Simulation summary

N2 adsorbed on GaN(0001), with OH on three in four of the top Ga atoms and H2O on the rest, coverage 0.95 per nm², intact by r²SCAN+rVV10 (remark: the slab has an unscreened polarization field; the surface is metastable, as it has a lower form) => adsorbate net charge from Bader analysis 0.00 e, shift in the local vacuum level above the surface upon adsorption -0.01 eV
H adatom on Ir(211) precovered with 3.7 B atoms per nm², lateral cell area: 1.09 nm² by rev-vdW-DF2 => q_ads (Bader) -0.14 e, ΔΦ (after minus before adsorption) 0.00 eV, top harmonic vibrational frequency of the adsorbed species 1428 cm-1
Hf(HN(CH3)2)(N(CH3)2)(NH2) adsorbed on Hf/N-terminated HfN(100) by rev-vdW-DF2 => q_ads (Bader) -0.22 e, adsorption-induced work function change at a coverage of one adsorbate per 1.03 nm² -1.00 eV, top harmonic vibrational frequency of the adsorbed species 3372 cm-1
H2 adsorbed on Al-terminated γ-TiAl(110) precovered with 17.5 Al per nm², lateral cell area: 1.37 nm² by rev-vdW-DF2 (remark: an adsorbed state may be short-lived) => q_ads (Bader) -0.02 e, ΔΦ (after minus before adsorption) -0.01 eV, top harmonic vibrational frequency of the adsorbed species 4277 cm-1
RuCl4 adsorbed on the Al-terminated RuAl(100) surface pre-covered by 5.6 Cl nm⁻², lateral cell area: 1.07 nm² by rev-vdW-DF2 (remark: the search may have missed a lower arrangement of the layer) => q_ads (Bader) -2.48 e, ΔΦ (after minus before adsorption) -0.13 eV, top harmonic vibrational frequency of the adsorbed species 324 cm-1
Si2H6 on CoSi2(111), Si termination, precovered with 3.4 (EtCp) per nm², lateral cell area: 1.49 nm² by rev-vdW-DF2 (remark: the layer has a lower arrangement that the search missed) => q_ads (Bader) 0.01 e, ΔΦ (after minus before adsorption) 0.07 eV, top harmonic vibrational frequency of the adsorbed species 2169 cm-1
EtCp adsorbed on Ni/Si-terminated NiSi(111) precovered with 1.3 (EtCp) per nm², 1.54 nm² cell by rev-vdW-DF2 => q_ads (Bader) -1.73 e, ΔΦ (after minus before adsorption) -0.07 eV, top harmonic vibrational frequency of the adsorbed species 3089 cm-1
adsorption of WF6 on InP(100)-(2×2) with P–P dimers, each bonded to one H, adsorbed as the whole molecule, 0.72 per square nanometre by r²SCAN+rVV10 => adsorbate net charge from Bader analysis -0.51 e, shift in the local vacuum level above the surface upon adsorption 0.69 eV
CH3CH on θ-CuAl2(101), Al/Cu termination by rev-vdW-DF2 => q_ads (Bader) -1.16 e, adsorption-induced work function change at a coverage of one adsorbate per 1.41 nm² -0.16 eV, top harmonic vibrational frequency of the adsorbed species 3000 cm-1
HCO adsorbed on Ru(10-15) precovered with 1.2 chd per nm², 1.69 nm² cell, chd: 1,3-cyclohexadiene by rev-vdW-DF2 => q_ads (Bader) -0.85 e, ΔΦ (after minus before adsorption) -0.07 eV, top harmonic vibrational frequency of the adsorbed species 1940 cm-1
PtF adsorbed on the Pt(111) surface by rev-vdW-DF2 => q_ads (Bader) -0.15 e, adsorption-induced work function change at a coverage of one adsorbate per 1.29 nm² 0.47 eV, top harmonic vibrational frequency of the adsorbed species 581 cm-1
CH3CH2CHC adsorbed on Al-terminated Ni2Al3(10-11) by rev-vdW-DF2 => q_ads (Bader) -2.64 e, adsorption-induced work function change at a coverage of one adsorbate per 1.21 nm² 0.03 eV, top harmonic vibrational frequency of the adsorbed species 3003 cm-1